Computed values

## SiO$_2$(101) (α-cristobalite, 4.9 single silanols/nm²), band of the bend of OH bonded to Si (mixed with the Si-O stretch of OH bonded to Si; motion of the slab's own bonds; the 2nd highest in wavenumber of 3 such; one mode per cell) at the reacting site before the step Hf-O-H* + TiCl4 → Hf-O-TiCl3* + HCl (earlier: HfCl4 binds at O-H and loses Cl as HCl, then H2O replaces the grafted group's Cl with OH, releasing HCl (three times)), slab model with a cell area of 1.6 nm²
GGA-PBEsol results
remark: not checked against measurements
I$_{IR}$ per cell (E ⊥ surface): 5.5 km/mol